First-principles data

formula; theory; remark; log10 of the rate constant for desorption in s⁻¹ at 200 °C; log10 of the rate constant for desorption in s⁻¹ at 300 °C; log10 of the rate constant for desorption in s⁻¹ at 400 °C
NH3* on Si-terminated t-MoSi2(112); detailed balance with unit sticking on RPBE//rev-vdW-DF2; the same calculation in rev-vdW-DF2 missed its lab check on binding energies; 10.2; 11.1; 11.7
atomic fluorine adsorbed on molybdenum (111); detailed balance with unit sticking on r2SCAN+rVV10//rev-vdW-DF2; the same calculation in rev-vdW-DF2 missed its lab check on binding energies; -41.0; -31.4; -24.6
cyclo[C(CHCH3)CHCHCHCH] adsorbed on Rh(211); detailed balance with unit sticking on optB88-vdW//rev-vdW-DF2; the same calculation in rev-vdW-DF2 missed its lab check on binding energies; -18.7; -12.2; -7.6
CH2CHCHO adsorbed on the Ru(0001) surface; detailed balance with unit sticking on rev-vdW-DF2; this method missed its lab check on binding energies; -7.6; -3.1; 0.0